When a neutral molybdenum monovacancy (next to 1 C and 2 N) in C₂Mo₃N₂Ti₅ (space group C2) (36 atoms per supercell, pure elements as reference) is calculated with HSE (remark: doubtful: it includes the strain energy of another functional's geometry), the ΔE_f is 2.73 eV. When a neutral Rh-on-Pt antisite in Mg5Rh2Pt (space group Pbam) (32-atom cell, from the pure elements) is calculated with PET-MAD-S 1.6 (machine-learned potential), the ΔE_f is 0.93 eV.